r2SCAN+rVV10 run on In3CuSb2Te2 in #8 finished: shear elastic modulus = 21 GPa, tensile modulus = 55 GPa
r²SCAN run on Sr-Zn-Sn compound Sr2ZnSn3 in #194 finished: shear elastic modulus = 28 GPa, tensile modulus = 68 GPa
r2SCAN+rVV10 run on RbCdN3O6 in #146 finished: shear elastic modulus = 17 GPa, tensile modulus = 44 GPa
GGA-PBEsol run on CuAl7Ti8N16 in P-1 finished: shear elastic modulus = 177 GPa, tensile modulus = 437 GPa